Relaxed structures from a DFT study of interstitial H near the interface of HfO2 on Si(001)

They can include metastable forms and reference structures, such as a clean host or a free molecule. Learned potentials proposed many of the starting structures, and made any amorphous part.

A periodic cell (H9Hf78O180Si208, charge +1), relaxed in HSE06:
475
Lattice="10.8885 10.8885 0 -10.8885 10.8885 0 -0.3885 -0.5417 31.6355" pbc="T T T"
O 1.335 9.356 0.175
O 1.329 20.244 0.177
O 1.211 4.181 0.289
O 1.178 15.025 0.292
Si -3.246 8.386 0.403
Si 7.63 8.386 0.394
Si 0.161 10.479 0.411
Si 5.361 10.714 0.443
Si 0.155 21.367 0.41
Si -5.518 10.707 0.451
Si 2.379 3.063 0.605
Si 2.395 13.958 0.552
Si -0.027 5.193 0.672
Si 2.387 8.224 0.712
Si -5.061 15.87 0.745
Si 5.83 15.854 0.733
Si -0.03 16.069 0.653
Si 2.387 19.112 0.701
Si -3.461 14.071 0.77
Si 7.443 14.068 0.762
Si 1.21 1.307 1.71
Si -1.559 9.48 1.707
Si 9.321 9.477 1.7
Si 1.231 12.2 1.687
Si -1.583 4.023 1.943
Si 3.969 4.105 1.947
Si -4.195 6.792 1.899
Si 6.695 6.8 1.913
Si -6.963 9.5 1.889
Si 3.927 9.504 1.891
Si -4.357 12.221 1.869
Si 6.531 12.224 1.859
Si -1.589 14.915 1.936
Si 3.969 14.987 1.929
Si 1.132 6.752 1.986
Si 1.132 17.631 1.966
Si -2.871 10.869 3.127
Si 8.011 10.867 3.122
Si -0.172 2.601 3.174
Si -5.606 8.122 3.236
Si 5.279 8.127 3.243
Si -0.264 8.157 3.219
Si -8.339 10.904 3.19
Si 2.547 10.907 3.187
Si -0.163 13.49 3.154
Si -0.263 19.039 3.205
Si 2.582 5.446 3.287
Si -2.84 5.472 3.302
Si 5.212 13.547 3.291
Si -5.671 13.551 3.3
Si 2.584 16.329 3.272
Si -2.839 16.361 3.306
Si 1.19 4.016 4.54
Si -4.223 9.513 4.531
Si 1.156 9.525 4.528
Si 6.665 9.515 4.535
Si 1.191 14.903 4.531
Si 1.154 20.407 4.522
Si 3.91 6.807 4.634
Si -7.017 12.206 4.638
Si -1.531 12.191 4.551
Si 3.871 12.206 4.636
Si 9.347 12.185 4.557
Si -4.259 14.953 4.582
Si 6.625 14.951 4.574
Si 3.909 17.691 4.625
Si -1.511 6.804 4.663
Si -1.505 17.692 4.662
Si -0.133 5.398 5.934
Si 2.516 8.171 5.928
Si -5.597 10.843 5.922
Si 5.29 10.845 5.923
Si 10.699 10.845 5.93
Si -0.188 10.85 5.933
Si -2.884 13.576 5.912
Si 7.997 13.576 5.912
Si -0.128 16.284 5.931
Si 2.516 19.055 5.922
Si 2.522 2.696 5.963
Si 5.269 5.415 5.958
Si -2.906 8.169 5.953
Si 7.985 8.167 5.951
Si 2.521 13.585 5.958
Si 5.267 16.301 5.953
Si 1.16 1.327 7.29
Si -1.523 4.048 7.266
Si 3.901 4.054 7.315
Si -4.26 6.792 7.288
Si 1.202 6.772 7.306
Si 6.632 6.793 7.291
Si -6.979 9.497 7.271
Si -1.538 9.503 7.317
Si 3.91 9.5 7.275
Si 9.35 9.5 7.317
Si -4.248 12.217 7.287
Si 1.162 12.219 7.292
Si 6.637 12.218 7.289
Si -1.519 14.938 7.267
Si 3.9 14.943 7.312
Si 1.204 17.659 7.305
Si -0.182 2.698 8.645
Si -2.877 5.425 8.61
Si -5.636 8.132 8.642
Si 5.253 8.133 8.643
Si -8.339 10.861 8.617
Si 2.55 10.864 8.619
Si -0.179 13.588 8.649
Si -2.874 16.314 8.612
Si 2.556 5.419 8.686
Si -0.178 8.127 8.661
Si -2.9 10.862 8.675
Si 7.987 10.862 8.673
Si -5.613 13.572 8.656
Si 5.273 13.573 8.656
Si 2.557 16.307 8.686
Si -0.178 19.013 8.66
Si -1.53 1.35 10.009
Si 1.176 4.042 10.024
Si -4.232 4.08 9.967
Si -6.955 6.775 10.034
Si -1.536 6.753 10.013
Si 3.933 6.775 10.034
Si -9.678 9.498 9.981
Si -4.289 9.488 10.011
Si 1.211 9.499 9.982
Si 6.599 9.49 10.013
Si -7.003 12.207 9.999
Si -1.529 12.238 10.011
Si 3.885 12.209 10.002
Si 1.18 14.931 10.028
Si -4.231 14.968 9.968
Si -1.534 17.641 10.016
Si -0.135 -0.011 11.329
Si -2.875 2.75 11.338
Si -2.944 8.086 11.348
Si 7.945 8.088 11.348
Si -0.133 10.877 11.331
Si -2.874 13.639 11.34
Si 2.539 2.672 11.38
Si -5.584 5.392 11.371
Si -0.169 5.407 11.395
Si 5.303 5.394 11.37
Si -8.328 8.15 11.36
Si 2.561 8.15 11.361
Si -5.663 10.849 11.37
Si 5.226 10.852 11.372
Si 2.541 13.561 11.386
Si -0.166 16.297 11.398
Si -1.535 9.487 12.573
Si 9.352 9.49 12.574
Si -4.309 12.311 12.612
Si 6.58 12.314 12.614
Si 3.933 4.024 12.705
Si 1.241 6.763 12.711
Si 3.937 14.912 12.71
Si 1.244 17.653 12.715
Si 1.191 1.322 12.778
Si -1.525 4.057 12.782
Si -4.262 6.726 12.791
Si 6.627 6.728 12.79
Si -7.007 9.485 12.778
Si 3.883 9.485 12.778
Si 1.193 12.208 12.782
Si -1.522 14.945 12.783
Si -2.901 10.928 13.792
Si 7.986 10.931 13.795
Si -0.199 8.142 13.94
Si -0.196 19.037 13.939
Si 2.642 5.402 14.078
Si -5.667 8.081 14.125
Si 5.223 8.083 14.126
Si -5.624 13.577 14.113
Si 5.269 13.578 14.12
Si 2.648 16.291 14.082
Si -0.128 2.723 14.155
Si -2.893 5.368 14.191
Si -8.348 10.86 14.177
Si 2.542 10.855 14.182
Si -0.128 13.609 14.158
Si -2.889 16.261 14.188
Si -4.212 9.593 15.134
Si 6.679 9.594 15.141
Si -1.648 1.319 15.285
Si -1.647 12.202 15.285
Si -1.422 6.766 15.391
Si -9.769 9.422 15.407
Si 1.118 9.412 15.408
Si -1.416 17.659 15.388
Si 1.304 4.09 15.504
Si -6.932 12.192 15.546
Si 3.963 12.188 15.547
Si 1.31 14.974 15.501
Si -4.297 4.022 15.584
Si -6.96 6.715 15.613
Si 3.922 6.716 15.606
Si -4.294 14.907 15.568
Si -2.778 8.344 16.414
Si 8.128 8.357 16.416
Si -0.563 10.59 16.545
Si 10.332 10.606 16.548
Si 1.986 7.609 16.631
Si 1.992 18.507 16.623
Si 0.329 5.863 16.702
Si -5.342 10.873 16.728
Si 5.553 10.874 16.74
Si 0.343 16.758 16.687
Si -3.215 13.176 16.752
Si 7.678 13.178 16.759
Si 2.912 2.968 16.879
Si 2.916 13.848 16.878
Si 5.147 5.197 17.066
Si 5.142 16.086 17.091
O -1.711 9.481 17.189
O 9.187 9.496 17.196
O -3.908 7.654 17.313
O 7.006 7.67 17.327
O -4.264 12.001 17.296
O 6.636 11.997 17.308
O 4.036 4.021 17.549
O 4.033 14.901 17.553
O -5.888 9.9 17.949
H -2.522 13.724 17.942
O -0.286 0.429 18.013
H -2.516 2.831 17.953
H 2.195 8.041 18.031
O 5.007 9.901 17.968
O -0.283 11.286 18.013
H 2.185 18.934 18.027
O -0.037 5.417 18.211
O -0.01 16.319 18.2
O 2.363 2.346 18.291
O 2.36 13.197 18.272
O -5.158 5.751 18.519
O 5.754 5.755 18.484
Hf -4.909 7.992 19.016
Hf 5.978 8.027 19.002
Hf -1.648 10.205 19.298
Hf 9.236 10.244 19.302
O -3.153 8.949 19.4
O 7.715 9.008 19.41
Hf 1.007 12.274 19.444
Hf 1.001 1.405 19.451
O -9.208 10.311 19.546
O -6.978 7.897 19.568
O 3.912 7.892 19.592
O 1.683 10.288 19.553
Hf -7.204 9.999 19.693
Hf 3.687 10.008 19.722
O -0.3 2.85 19.801
O -2.796 11.762 19.845
O -0.289 13.73 19.77
O -2.324 6.133 19.854
O 8.097 11.792 19.906
O -6.568 11.958 19.925
Hf -0.746 15.756 19.941
O -2.277 17.056 19.85
Hf -0.781 4.86 19.957
O 4.336 11.952 19.958
O -4.914 13.903 19.992
O 5.97 13.894 20.074
Hf -6.939 14.066 20.17
Hf 3.935 14.055 20.224
O -0.768 8.733 20.331
O -0.788 19.662 20.332
Hf -4.041 15.865 20.358
O 2.503 4.588 20.496
Hf -4.065 4.947 20.457
O 2.477 15.448 20.491
O -5.382 9.737 20.593
O 5.49 9.733 20.641
O -2.376 14.669 20.57
O -2.379 3.773 20.67
O -4.378 7.121 20.735
O 6.522 7.124 20.684
Hf -4.639 11.803 20.729
O -0.387 0.395 20.774
O -0.398 11.263 20.766
Hf 6.257 11.783 20.797
O 4.84 5.061 21.008
O 2.089 1.996 21.075
Hf 3.367 6.627 21.146
O 2.089 12.86 21.061
O 4.808 15.949 21.057
Hf 3.337 17.514 21.129
Hf -2.516 7.834 21.163
Hf -2.523 18.744 21.154
Hf -1.667 12.91 21.317
Hf -1.666 2.012 21.396
O 0.346 5.29 21.537
Hf -10.021 9.608 21.485
Hf 0.864 9.574 21.481
O 0.342 16.178 21.542
O 1.546 7.639 21.622
O -7.921 10.091 21.627
O 2.953 10.068 21.645
O 1.522 18.558 21.573
O -3.239 9.866 21.876
O 7.611 9.922 21.911
O -3.55 12.823 22.116
Hf 1.66 3.83 22.243
O 7.33 12.812 22.219
O -6.794 13.763 22.199
O 4.453 7.649 22.344
O -6.467 7.682 22.31
O 4.02 13.787 22.258
Hf 1.652 14.708 22.285
O -1.746 6.357 22.429
O -3.937 15.918 22.415
O -1.727 17.296 22.424
O -4.001 4.946 22.507
O -0.24 13.71 22.544
O -0.192 2.828 22.568
O -5.618 11.36 22.613
Hf -5.178 9.119 22.717
O 5.23 11.379 22.66
Hf -7.655 11.784 22.716
Hf 5.695 9.133 22.775
Hf 3.175 11.763 22.75
O -0.663 8.743 22.894
O 3.029 16.349 22.931
O -0.661 19.677 22.892
O 3.114 5.359 22.996
Hf 0.159 6.765 23.015
Hf 0.175 17.684 22.997
Hf -5.76 15.406 23.131
O -3.472 7.96 23.241
O 7.406 7.972 23.231
Hf 4.998 15.436 23.229
O -9.759 10.713 23.253
O 1.076 10.663 23.252
O -1.701 11.661 23.419
O 9.29 11.659 23.411
O 2.105 2.334 23.714
Hf -2.263 9.738 23.711
Hf 8.631 9.781 23.715
O 2.016 13.154 23.679
Hf -3.058 6.012 24.024
Hf -4.027 12.385 24.049
Hf -3.03 16.92 24.006
Hf 0.243 1.508 24.103
O 0.89 5.05 24.064
Hf 0.188 12.376 24.083
Hf 6.727 12.383 24.109
O 0.864 15.954 24.06
O -4.751 14.159 24.25
O 1.65 18.652 24.349
O 1.679 7.687 24.392
O -4.214 10.36 24.411
O 6.661 10.356 24.438
O 5.942 14.143 24.427
O 5.693 5.932 24.532
O -5.166 6.005 24.526
O 3.296 10.623 24.497
O -7.556 10.692 24.483
O -5.915 8.605 24.734
H 2.913 3.317 24.767
O -0.953 6.651 24.848
O 4.965 8.575 24.77
O -0.953 17.552 24.836
Hf 2.609 16.904 24.949
Hf 2.64 5.985 24.957
O 3.652 15.157 25.09
O -2.342 4.42 25.214
O -2.342 15.334 25.221
O 3.525 3.934 25.259
Hf -9.198 9.614 25.267
Hf 1.652 9.581 25.275
O 0.235 13.753 25.539
O 0.301 2.876 25.579
O 5.096 12.219 25.606
O -5.682 12.274 25.582
O -2.037 9.62 25.704
O 8.853 9.618 25.707
Hf -0.373 4.811 25.786
O -3.246 7.061 25.838
Hf -6.039 10.306 25.827
O -10.145 11.31 25.805
O 0.727 11.297 25.785
O -2.869 12.411 25.773
O 7.962 12.402 25.759
Hf -0.375 15.699 25.77
O -3.235 17.94 25.824
Hf 4.776 10.261 25.907
Hf 5.683 7.24 26.1
Hf -5.221 7.278 26.098
Hf 4.369 13.897 26.395
O 1.413 5.669 26.549
O 3.686 6.749 26.507
O -7.241 6.864 26.494
O 1.408 16.563 26.543
Hf -1.484 7.78 26.571
Hf -1.463 18.675 26.559
O 0.33 8.727 26.723
O 0.365 19.614 26.724
Hf -3.103 3.281 26.842
O 3.049 9.463 26.785
O -7.778 9.563 26.766
Hf -6.502 13.62 26.795
Hf -3.112 14.191 26.831
O -4.957 4.179 26.91
O -5.034 14.99 26.923
O -4.665 9.237 27.044
O 6.222 9.18 27.057
O -1.131 3.392 27.348
Hf 8.008 10.741 27.322
Hf -2.867 10.777 27.293
O 2.505 13.588 27.343
Hf 0.45 1.83 27.407
Hf 0.477 12.718 27.356
O -1.127 14.278 27.356
O 2.452 2.667 27.531
O -1.015 5.994 27.504
O -0.991 16.89 27.505
O -1.07 0.487 27.876
O 4.493 11.183 27.948
O -6.41 11.413 27.928
O -1.064 11.384 27.872
O -3.812 12.596 28.008
O 7.105 12.58 28.029
Hf 2.327 6.637 28.138
O -4.781 6.742 28.116
O 6.102 6.72 28.115
Hf 2.322 17.552 28.116
O -2.003 8.899 28.214
O 8.92 8.901 28.209
O 1.432 11.097 28.546
O -9.461 11.114 28.56
O -3.073 4.331 28.743
O 3.623 5.239 28.748
Hf -0.075 9.722 28.701
O -3.085 15.223 28.712
O 3.67 16.177 28.678
Hf -0.056 20.608 28.703
Hf 3.115 9.914 28.809
Hf -7.736 9.977 28.763
O 4.726 13.829 28.769
Hf -5.058 4.89 28.887
O -6.104 13.831 28.912
Hf -5.046 15.774 28.91
Hf -0.893 4.638 29.038
O 1.633 8.448 28.984
O -9.195 8.488 28.974
Hf -0.802 15.517 29.015
O 0.529 13.87 29.078
O 0.423 2.988 29.151
O 1.136 5.387 29.197
O -6.454 8.539 29.234
Hf -4.481 8.484 29.179
Hf 6.344 8.471 29.189
O 6.932 10.43 29.183
O -3.928 10.454 29.19
Hf 2.5 14.504 29.163
O 1.196 16.255 29.18
Hf 2.367 3.65 29.302
O 4.365 8.43 29.252
Hf 5.634 12.042 29.276
Hf -5.182 12.044 29.374
O -3.392 7.369 30.511
O 7.477 7.37 30.501
O -0.673 10.235 30.528
O 10.222 10.237 30.525
O -6.42 10.878 30.672
O 4.442 10.859 30.658
O -5.518 4.844 30.806
O -8.158 13.283 30.801
O 2.76 13.323 30.751
O -5.489 15.788 30.83
O -1.135 5.115 30.943
H -3.651 13.191 30.914
H 7.263 13.187 30.917
O -1.122 15.982 30.911
H 2.647 7.002 31.192
H 2.649 17.903 31.175
O -4.784 9.028 31.603
O 6.081 9.02 31.595

A periodic cell (H9Hf78O180Si208, charge -1), relaxed in HSE06:
475
Lattice="10.8885 10.8885 0 -10.8885 10.8885 0 -0.3885 -0.5417 31.6355" pbc="T T T"
O 6.567 9.641 0.061
O -4.276 9.678 0.107
O 1.408 9.399 0.164
O 1.407 20.27 0.167
O 1.233 4.165 0.32
O 1.236 15.062 0.338
Si -3.196 8.435 0.414
Si 7.685 8.425 0.409
Si 0.204 10.487 0.405
Si 0.217 21.376 0.393
Si 5.494 10.811 0.546
Si 2.438 3.078 0.558
Si -5.345 10.844 0.585
Si 2.438 13.974 0.574
Si 0.015 5.206 0.659
Si 2.462 8.269 0.704
Si -4.987 15.849 0.744
Si 5.882 15.867 0.719
Si 0.039 16.119 0.697
Si 2.482 19.163 0.71
Si -3.356 14.088 0.827
Si 7.507 14.091 0.787
Si 1.268 1.326 1.69
Si -1.488 9.482 1.731
Si 9.396 9.491 1.711
Si 1.264 12.217 1.693
Si 4.032 4.097 1.933
Si -4.152 6.816 1.887
Si 6.738 6.814 1.897
Si -6.879 9.573 1.893
Si 3.992 9.554 1.896
Si 4.032 14.997 1.938
Si -1.535 4.059 1.962
Si 1.197 6.775 1.959
Si -4.219 12.288 2.024
Si 6.641 12.277 1.968
Si -1.517 14.963 1.985
Si 1.223 17.68 1.986
Si -0.117 2.619 3.166
Si 5.326 8.145 3.237
Si -5.558 8.15 3.235
Si -0.197 8.159 3.228
Si -8.295 10.929 3.196
Si -2.766 10.87 3.196
Si 2.588 10.926 3.195
Si 8.104 10.878 3.166
Si -0.108 13.512 3.179
Si -0.199 19.062 3.224
Si -2.807 5.5 3.31
Si 2.638 5.453 3.264
Si 5.265 13.583 3.337
Si 2.65 16.347 3.284
Si -2.803 16.397 3.325
Si -5.625 13.59 3.355
Si 1.24 4.033 4.533
Si 1.205 9.54 4.54
Si 6.715 9.526 4.54
Si 1.248 14.925 4.543
Si 1.205 20.435 4.54
Si -4.217 4.099 4.606
Si -6.923 6.828 4.635
Si 3.954 6.821 4.626
Si -4.171 9.521 4.551
Si -1.455 12.211 4.597
Si 3.908 12.226 4.648
Si 9.421 12.209 4.582
Si -4.217 14.995 4.617
Si -1.467 6.821 4.67
Si -6.981 12.226 4.657
Si -1.462 17.721 4.674
Si -2.847 2.701 5.922
Si -0.095 5.404 5.933
Si -8.331 8.18 5.931
Si 2.558 8.176 5.93
Si -5.56 10.853 5.93
Si 5.328 10.855 5.924
Si -2.846 13.591 5.927
Si -0.092 16.298 5.936
Si -0.137 -0.025 5.957
Si 2.555 2.715 5.974
Si -5.581 5.44 5.979
Si 5.302 5.445 5.98
Si -2.863 8.176 5.97
Si 8.024 8.186 5.967
Si -0.129 10.859 5.964
Si 2.562 13.602 5.976
Si 1.2 1.348 7.312
Si -1.486 4.061 7.276
Si 3.931 4.072 7.324
Si -4.22 6.809 7.313
Si 1.233 6.782 7.307
Si 6.666 6.816 7.308
Si -6.944 9.509 7.283
Si -1.503 9.516 7.331
Si 3.946 9.509 7.277
Si 9.384 9.52 7.331
Si -4.217 12.229 7.294
Si 1.208 12.234 7.313
Si 6.67 12.229 7.291
Si -1.484 14.953 7.277
Si 3.935 14.96 7.326
Si 1.236 17.672 7.311
Si -2.847 5.429 8.623
Si -8.308 10.869 8.629
Si 2.585 10.868 8.628
Si -2.848 16.323 8.618
Si -0.156 2.708 8.661
Si 2.577 5.427 8.694
Si -5.609 8.143 8.658
Si -0.153 8.13 8.667
Si 5.278 8.147 8.656
Si -2.877 10.869 8.684
Si 8.009 10.872 8.683
Si -5.589 13.58 8.661
Si -0.152 13.596 8.658
Si 5.301 13.578 8.663
Si 2.579 16.315 8.695
Si -0.153 19.02 8.667
Si -1.513 1.359 10.018
Si -4.211 4.084 9.975
Si 1.196 4.053 10.037
Si -6.937 6.782 10.043
Si -1.514 6.76 10.025
Si 3.95 6.786 10.038
Si -9.658 9.506 9.986
Si -4.269 9.499 10.026
Si 1.233 9.506 9.982
Si 6.618 9.501 10.025
Si -6.979 12.216 10.009
Si -1.508 12.246 10.016
Si 3.909 12.214 10.01
Si 1.198 14.939 10.038
Si -4.211 14.977 9.969
Si -1.515 17.648 10.023
Si -0.126 -0.012 11.331
Si -2.866 2.749 11.348
Si -0.119 10.876 11.331
Si -2.862 13.641 11.339
Si 2.553 2.674 11.388
Si -5.572 5.392 11.375
Si -0.158 5.41 11.408
Si 5.315 5.397 11.368
Si -2.931 8.087 11.357
Si 7.955 8.086 11.354
Si -8.32 8.15 11.364
Si 2.568 8.153 11.363
Si -5.651 10.854 11.383
Si 5.234 10.851 11.383
Si 2.553 13.56 11.391
Si -0.158 16.297 11.406
Si -1.522 9.49 12.577
Si 9.359 9.489 12.577
Si -4.298 12.32 12.615
Si 6.582 12.314 12.62
Si 3.943 4.032 12.705
Si 1.246 6.772 12.718
Si 3.943 14.913 12.713
Si 1.247 17.655 12.719
Si 1.195 1.32 12.778
Si -1.523 4.059 12.787
Si -4.257 6.725 12.797
Si 6.629 6.726 12.794
Si -7.005 9.483 12.781
Si 3.881 9.483 12.784
Si 1.199 12.206 12.784
Si -1.521 14.943 12.786
Si -2.895 10.929 13.789
Si 7.976 10.917 13.792
Si -0.202 19.028 13.945
Si -0.201 8.14 13.953
Si 2.644 5.405 14.075
Si -5.673 8.074 14.125
Si 5.211 8.069 14.127
Si -5.618 13.585 14.112
Si 5.265 13.572 14.124
Si 2.644 16.288 14.082
Si -0.133 2.715 14.152
Si -2.895 5.362 14.2
Si -8.356 10.85 14.178
Si 2.534 10.847 14.188
Si -0.132 13.601 14.157
Si -2.897 16.248 14.193
Si -4.216 9.591 15.116
Si 6.66 9.581 15.135
Si -1.662 1.309 15.273
Si -1.651 12.197 15.289
Si -1.434 6.765 15.4
Si -9.781 9.411 15.416
Si 1.107 9.411 15.425
Si -1.434 17.648 15.389
Si 1.296 4.095 15.484
Si -6.936 12.196 15.52
Si 3.952 12.181 15.547
Si 1.299 14.97 15.494
Si -4.305 4.013 15.587
Si -6.972 6.708 15.615
Si 3.915 6.705 15.618
Si -4.303 14.906 15.59
Si -2.811 8.334 16.417
Si 8.077 8.319 16.416
Si 10.288 10.577 16.53
Si 1.976 7.601 16.636
Si -0.591 10.576 16.558
Si 1.97 18.486 16.626
Si 0.318 5.853 16.702
Si -5.36 10.869 16.697
Si 5.531 10.854 16.737
Si 0.315 16.737 16.694
Si 2.889 2.957 16.847
Si -3.225 13.163 16.757
Si 7.665 13.161 16.756
Si 2.887 13.833 16.873
Si 5.125 5.184 17.098
Si 5.122 16.069 17.087
O -1.744 9.472 17.18
O 9.142 9.463 17.172
O -3.97 7.636 17.271
O 6.95 7.631 17.317
O -4.276 11.984 17.281
O 6.622 11.977 17.29
O 4.011 3.994 17.543
O 4.006 14.887 17.537
H -2.526 2.805 17.949
O -5.945 9.879 17.874
O 4.975 9.881 17.949
O -0.365 0.411 17.986
H 2.188 8.025 18.037
O -0.337 11.274 18.024
H -2.535 13.698 17.955
H 2.162 18.91 18.028
O 2.287 2.308 18.212
O -0.047 5.385 18.2
O -0.059 16.28 18.193
O 2.309 13.182 18.252
O -5.179 5.726 18.512
O 5.696 5.733 18.529
Hf 5.955 7.944 19.043
Hf -4.938 7.977 19.012
O -3.16 8.892 19.339
Hf -1.702 10.196 19.317
Hf 9.185 10.202 19.276
Hf 0.96 1.37 19.402
O 7.687 8.934 19.408
O -9.252 10.279 19.437
Hf 0.968 12.251 19.446
O -7.014 7.866 19.536
O 1.656 10.269 19.518
O 3.892 7.854 19.582
Hf -7.241 9.985 19.624
O -0.363 2.802 19.749
Hf 3.656 9.968 19.696
O -2.353 6.089 19.813
O -0.35 13.688 19.766
Hf -0.811 4.814 19.943
O 8.041 11.743 19.875
O -2.841 11.76 19.874
O -6.6 11.943 19.857
O 4.295 11.923 19.935
Hf -0.812 15.705 19.938
O -2.346 16.996 19.853
O -4.94 13.88 20.037
O 5.934 13.872 20.043
Hf -6.981 14.046 20.178
Hf 3.905 14.035 20.22
O -0.777 8.704 20.279
O -0.808 19.6 20.251
Hf -4.092 4.923 20.44
O 2.467 4.552 20.471
O -5.391 9.695 20.486
O 2.443 15.423 20.475
Hf -4.081 15.802 20.518
O -2.418 3.739 20.649
O 5.459 9.696 20.616
O -0.431 0.342 20.733
O -4.397 7.102 20.727
O -2.408 14.627 20.663
O 6.496 7.077 20.764
O -0.424 11.229 20.774
Hf -4.697 11.809 20.753
Hf 6.208 11.754 20.776
O 2.049 1.966 20.996
O 2.056 12.842 21.05
O 4.777 15.93 21.04
O 4.798 5.015 21.086
Hf -2.516 7.799 21.131
Hf 3.302 17.496 21.11
Hf 3.335 6.574 21.154
Hf -2.522 18.713 21.172
Hf -1.709 1.971 21.359
Hf -10.077 9.54 21.412
Hf -1.711 12.855 21.37
O 0.313 5.238 21.517
Hf 0.836 9.534 21.46
O -8.024 10.04 21.523
O 0.293 16.13 21.519
O 1.466 18.494 21.54
O 1.513 7.599 21.577
O 2.908 10.051 21.619
O -3.185 9.792 21.775
O 7.58 9.864 21.883
Hf 1.624 3.767 22.249
O -3.6 12.773 22.209
O 7.288 12.787 22.181
O -6.876 13.706 22.181
O 3.998 13.757 22.24
O -6.522 7.689 22.286
O 4.385 7.651 22.34
Hf 1.618 14.673 22.271
O -1.774 6.321 22.401
O -1.817 17.187 22.413
O -0.254 2.788 22.525
O -4.026 4.928 22.485
O -5.743 11.217 22.467
O 5.204 11.343 22.633
O -0.258 13.678 22.554
O -4.036 15.677 22.58
Hf -5.199 9.108 22.66
Hf -7.719 11.697 22.657
Hf 3.157 11.732 22.733
O -0.675 8.697 22.829
Hf 5.669 9.084 22.754
O -0.781 19.576 22.779
O 3.003 16.313 22.909
O 3.035 5.349 22.952
Hf 0.141 6.724 22.99
Hf 0.106 17.62 22.974
O 7.38 7.938 23.25
O -3.474 7.953 23.231
O -9.865 10.577 23.227
Hf 4.98 15.416 23.216
O 1.035 10.618 23.266
Hf -5.93 15.272 23.292
O -1.69 11.647 23.401
O 9.217 11.62 23.37
O 2.006 2.211 23.61
Hf -2.263 9.695 23.651
Hf 8.584 9.738 23.698
O 2 13.122 23.665
O 0.834 5.011 24.045
Hf -3.096 6.002 24.007
O 0.828 15.914 24.034
Hf -3.094 16.865 24.037
Hf 0.195 1.451 24.063
Hf 0.178 12.364 24.12
Hf 6.73 12.371 24.09
O -4.145 10.472 24.205
Hf -3.769 12.408 24.247
O 1.617 7.675 24.348
O -7.564 10.501 24.315
O 1.585 18.586 24.298
O 6.63 10.342 24.418
O -5.221 13.762 24.443
O 5.941 14.127 24.385
O 5.711 5.897 24.542
O -5.219 6.02 24.48
O 3.287 10.591 24.462
O -5.815 8.694 24.688
O -1.003 6.636 24.819
O 4.962 8.544 24.755
O -0.995 17.525 24.82
Hf 2.582 16.862 24.909
Hf 2.597 5.916 24.959
O 3.635 15.123 25.082
O 3.672 4.199 25.178
O -2.384 4.406 25.198
Hf -9.223 9.571 25.168
Hf 1.611 9.554 25.211
O -2.38 15.278 25.21
O 0.208 2.837 25.509
O 5.085 12.21 25.588
O 0.258 13.756 25.553
O -2.109 9.609 25.652
O 8.828 9.609 25.683
H -7.156 12.135 25.664
O 7.947 12.393 25.746
Hf -0.421 4.788 25.75
O -3.294 7.018 25.836
Hf -6.085 10.434 25.808
O -10.122 11.282 25.754
O 0.745 11.293 25.797
O -2.481 12.535 25.822
Hf -0.405 15.68 25.763
Hf 4.781 10.245 25.867
O -3.264 17.907 25.859
Hf 5.645 7.211 26.106
Hf -5.262 7.336 26.054
O -4.835 11.983 26.143
O -7.282 6.872 26.434
Hf -6.461 13.712 26.405
Hf 4.343 13.872 26.406
O 1.371 5.603 26.536
O 3.62 6.794 26.496
Hf -1.539 7.778 26.545
O 1.393 16.505 26.512
Hf -1.483 18.665 26.544
O 0.276 8.732 26.681
O 3.03 9.442 26.724
O -7.792 9.529 26.678
O 0.343 19.604 26.669
Hf -3.114 3.283 26.849
O -4.896 15.032 26.901
O 5.912 15.047 26.89
O -4.725 9.217 26.999
O 6.182 9.169 27.047
Hf -3.045 14.204 27
Hf -2.989 10.873 27.223
Hf 0.507 1.831 27.33
O -1.127 3.386 27.335
Hf 8.019 10.765 27.304
O 2.49 2.711 27.359
Hf 0.44 12.711 27.375
O 2.485 13.563 27.355
O -1.047 14.359 27.386
O -1.019 5.993 27.491
O -0.964 16.924 27.517
O -1.051 0.487 27.831
O 4.458 11.185 27.938
O -1.094 11.356 27.852
O -6.445 11.3 28.004
O 7.124 12.593 28.028
Hf 2.263 6.607 28.099
O -4.859 6.764 28.101
O 6.015 6.754 28.14
Hf 2.276 17.505 28.059
O -2.062 8.871 28.192
O 8.917 8.91 28.188
O -3.568 12.707 28.25
O -9.458 11.096 28.519
Hf -7.779 9.918 28.627
O 1.384 11.087 28.555
O 3.652 16.164 28.639
O -3.088 4.35 28.715
Hf -0.17 9.721 28.665
Hf 3.032 9.887 28.674
O -6.15 13.857 28.733
Hf -0.069 20.603 28.658
O 3.638 5.307 28.759
O 4.709 13.829 28.75
O -3.029 15.346 28.773
Hf -5.071 4.901 28.854
O -9.229 8.421 28.904
O 1.599 8.41 28.916
Hf -5.073 15.771 28.869
Hf -0.832 4.614 29.007
O 0.502 2.959 29.076
Hf -4.473 8.516 29.119
O 6.946 10.443 29.143
O -3.968 10.48 29.084
O 0.524 13.858 29.121
Hf -0.785 15.566 29.056
Hf 2.483 3.606 29.16
O 1.155 5.336 29.182
Hf 6.335 8.505 29.183
Hf 2.492 14.485 29.168
O 1.204 16.245 29.198
Hf 5.618 12.038 29.26
Hf -5.217 12.088 29.31
O 4.388 8.618 29.396
O -6.418 8.676 29.375
O -3.407 7.434 30.512
O 7.478 7.42 30.508
O -0.683 10.2 30.532
O 10.26 10.215 30.509
O -8.126 13.315 30.745
O -5.503 4.832 30.789
O 4.672 11.088 30.833
O 2.774 13.326 30.765
O -5.45 15.679 30.81
O -1.102 5.083 30.921
O -6.129 11.167 30.894
H -3.516 13.162 31.009
H 7.344 13.167 30.964
O -1.062 16.038 30.966
H 2.72 7.042 31.189
H 2.736 17.929 31.195
